Crystal	Case	Method	Remark	C_Q (e²qQ/h) of ¹⁷O [MHz]
low-density amorphous InGaZnO4 (5.24 g/cm³)	O atom (bonded to 1 In, 1 Ga and 2 Zn at 1.85 to 2.11 Å), defect-free, quenched sample 1	HSE06 on r²SCAN geometries	such values missed their lab check; a learned potential made the glass	3.12
amorphous oxide of In and Zn in the atomic ratio 1:3	O atom (bonded to 1 In and 3 Zn; 2.60 Å from the defect) at an O vacancy holding one H (charge +1; as H on metal; the missing O was bonded to 1 In and 3 Zn; nearest metals Zn at 1.9 Å, In at 2.1 Å, Zn at 2.3 Å, Zn at 2.8 Å and Zn at 3.2 Å)	LAK on r²SCAN geometries	such values missed their lab check; a learned potential made the glass; the sign means little, as η is near 1	-1.71